Calculated properties

With HSE, we obtain for TaHf4Se8Te2 (space group P3m1, #156) (remark: doubtful: it includes the strain energy of another functional's geometry) a formation energy of -1.27 eV/atom.
With vdW-DF-cx, we obtain for RbNa2Bi (space group Pmmn) (remark: doubtful: it relaxed to a cell whose proportions differ from the given one's by over 8%) a formation energy of -0.44 eV/atom.
Calculations on ordered Hf0.25Zr0.25Ti0.5PdCuIn (space group I-42m, #121) with PET-OMat-S (machine-learned potential) yield a formation energy of -0.41 eV/atom.
With r²SCAN, we obtain for Cd3BeTe4 (space group P-4m2, #115) a formation energy of -0.49 eV/atom.
With PET-OMat-S (machine-learned potential), we obtain for AgZnAs (space group P63mc) a formation energy of 0.00 eV/atom.
Calculations on Pd3Co3Fe (space group Cm, #8) with HSE (remark: doubtful: it includes the strain energy of another functional's geometry) yield a formation energy of -0.22 eV/atom.
Calculations on Pb3Cu3Se5Te (space group P3m1, #156) with GGA-PBEsol yield a formation energy of -0.19 eV/atom.
Calculations on CuGeBiSe (space group R3m) with MACE-MPA-0 (machine-learned potential) yield a formation energy of -0.05 eV/atom.